Computed values

- WMo (Cmmm), (010) face, 8.9 Å film: GGA-PBEsol E_surf 3.37 J/m²
- SrLaGaO4 (I4mm), (100) surface, 9.6 Å film: MACE-MPA-0 (machine-learned potential) E_surf 1.04 J/m²